DFT results

When vanadium on the Zn site in brannerite-type zinc metavanadate (Δμ at the growth limit of lowest defect ΔH_f) is calculated with r²SCAN with HSE06 band edges, the formation energy with Fermi level in mid gap is -0.17 eV.
When v_Sb in IrSbP (space group P2_1/c) (Δμ at the growth limit of lowest defect ΔH_f) is calculated with r²SCAN with HSE06 band edges, the formation energy with Fermi level in mid gap is 3.26 eV.
We ran r²SCAN with HSE06 band edges on Va_O in calcium metavanadate (space group C2/m) (Wyckoff 4i, x = 0.09, y = 0, z = 0.73, growth conditions giving the defect its lowest formation energy) (remark: further charges may be stable) and found that its formation energy with Fermi level in mid gap is 1.40 eV.
We ran r²SCAN with HSE06 band edges on P_S in arsenopyrite iron arsenic sulfide (Δμ at the growth limit of lowest defect ΔH_f) and found that its formation energy with Fermi level in mid gap is 0.35 eV.
When H_i in chalcopyrite zinc germanium phosphide (Δμ at the growth limit of lowest defect ΔH_f) is calculated with r²SCAN with HSE06 band edges, the formation energy with Fermi level in mid gap is 1.84 eV.
When Sn_In in AlInCu2Te4 (space group I-42m) (Δμ at the growth limit of lowest defect ΔH_f) is calculated with r²SCAN+rVV10 with HSE06 band edges, the formation energy with Fermi level in mid gap is 0.63 eV.
When Cl on O's site in AlGeO3 (space group P-31m) (in the growth that favours it most) is calculated with r²SCAN with HSE06 band edges, the formation energy with Fermi level in mid gap is 1.99 eV.
When S vacancy in Dy3AgGeS7 (space group P63) (site 6c at 0.1 0.58 0.65, in the growth that favours it most) is calculated with r²SCAN with HSE06 band edges (remark: further charges may be stable), the formation energy with Fermi level in mid gap is 1.18 eV.
We ran r²SCAN+rVV10 with HSE06 band edges on S on Cl's site in C10Cl8 (space group P21/c) (site 4e at 0.47 0.5 0.16, in equilibrium with the phases into which the crystal would decompose) and found that its formation energy with Fermi level in mid gap is 1.41 eV.
We ran r²SCAN with HSE06 band edges on Li_Mg in GaMg2SbN4 (space group Pmn2_1) (reservoirs: phases into which the host would decompose) (remark: further charges may be stable) and found that its formation energy with Fermi level in mid gap is 1.99 eV.
We ran r²SCAN with HSE06 band edges on v_Cd in ordered Cd0.75Zn0.25S (space group P-43m) (Δμ at the growth limit of lowest defect ΔH_f) (remark: further charges may be stable) and found that its formation energy with Fermi level in mid gap is 2.12 eV.
We ran r²SCAN+rVV10 with HSE06 band edges on C vacancy in C22H12N4 (space group P-1) (site 2i at 0.04 0.71 0.53, in equilibrium with the phases into which the crystal would decompose) and found that its formation energy with Fermi level in mid gap is 0.32 eV.